the gas-phase ligand exchange RhF6 + AlI3 → RhF5I + AlFI2 by PBE0-D3(BJ) on a saddle from the learned potential OrbMol-v2 (remark: not checked against measurements; DFT didn't confirm this saddle) -> transition-state electronic energy relative to the separated reactants (quartet path, step 2 of 2) -381.8 kJ/mol